Within PBEsol, VNbTiN3 [P3m1] is found to have a density of states within about 0.4 eV of the Fermi energy of 0.463 states/eV per atom.